Calculations on AgNb8 [I4/mmm] with vdW-DF2 yield a V/N of 19 Å^3/atom.
With DD-RSH-CAM, we obtain for AsBiCs4O5 [Cm] (on the lattice of Cs4BiSbO5) a calculated bandgap of 4.9 eV.
Calculations on AgAuCu2In8 [I4/mmm] with PET-OMat-S (machine-learned potential) yield a V/N of 23 Å^3/atom.
Calculations on Fe2CoNiB4 [Amm2] (+0.5% biaxial strain in the (010) plane) with DFT-PBEsol yield a DOS within ~0.2 eV of E_F of 0.387 states/eV per atom, a spin polarization near E_F of -9.89 %, a maximum atom-resolved spin moment of 0.688 μB, a total energy per atom referenced to zero strain of 0.578 meV per atom and a mean in-plane stress σ_∥ (positive = tensile) of 2.303 GPa.
Calculations on CHf2In2 [R-3m] with PET-MAD-S 1.6 (machine-learned potential) yield a G_H of 56.54 GPa, a Young's modulus (Voigt–Reuss–Hill average) of 142.1 GPa, a stiffness matrix element C11 of 203.1 GPa, a stiffness matrix element C12 of 44.07 GPa, a stiffness matrix element C13 of 35.97 GPa and a stiffness matrix element C33 of 238.2 GPa.
Calculations on Sr2PtZn [P21/m] with DFT (r2SCAN) yield a formation energy per atom of -0.6 eV per atom.
Calculations on PtS [P42/m] with DFT-PBEsol (remark: doubtful: the gap is so narrow that the bands may be inverted) yield a CBM effective mass of 0.77 mₑ.
Calculations on cubic CaO3Si perovskite [Pm-3m] (-1.5% biaxial strain in the (001) plane) with r2SCANh yield a calculated minimum vertical band gap of 7.195 eV, a total energy per atom referenced to zero strain of 6.042 meV per atom and a mean in-plane stress σ_∥ (positive = tensile) of -6.888 GPa.
Calculations on HfZrAg [P4/nmm] with DFT (r2SCAN) yield a DOS within ~0.4 eV of E_F of 0.585 states/eV per atom and an E − E(P4/mmm ordering) of 0.620 meV per atom.
With hybrid DFT (HSE06), we obtain for monoclinic Ba2BiO6Ta a lattice parameter a of 10.44 Å, a unit-cell parameter b of 6.037 Å, a cell length c of 6.094 Å, a crystallographic density D_x of 8.055 g cm⁻³, a ⟨d_NN⟩ of 2.167 Å and a lattice parameter β (conventional cell) of 125.3 deg.
With hybrid DFT (HSE06), we obtain for Hf3In3Pd2 [P-62m] a DOS within ~0.2 eV of E_F of 0.414 states/eV per atom.
With MS1, we obtain for Mg3La3Pt2Pd [P-62m] (-0.5% biaxial strain in the (0001) plane) a calculated bandgap of 0.0 eV.